DFT results

With RPBE//r2SCAN+rVV10, we obtain for the etch step *Hf + *OH + HF(g) + H2O(g) → *Hf-F + H2O(g) + H2O(g) (HF turning OH into H2O, with H2O as the proton's relay) on hydroxylated monoclinic HfO2(001) with a bridging OH coverage of 7.6 per nm² (1.06 nm² cell) (remark: not checked against measurements; a better way to the gas may need less; a lower path may exist; the barrier may be largely the molecule's release from another site) an effective barrier including desorption, defined as the largest rise from any state to a later state of 0.61 eV.